DFT results

La2NiGa8 (Cmmm), Sc substituting for La, 1 in 6; LDA; electronic DOS in a window of about ±0.4 eV centered on the Fermi energy 0.403 states/eV per atom
Ti5Ge3 (P-31m); optB88-vdW; electronic DOS in a window of about ±0.4 eV centered on the Fermi energy 0.785 states/eV per atom
CoFe2Sr3O9 (P-3m1); r²SCAN+rVV10; electronic DOS in a window of about ±0.4 eV centered on the Fermi energy 0.245 states/eV per atom; spin polarization ratio near the Fermi energy -33.77 %; maximum atom-resolved spin moment 3.039 Bohr magnetons
Sn5Si2Ge7 (R3m); r2SCAN; electronic DOS in a window of about ±0.4 eV centered on the Fermi energy 0.070 states/eV per atom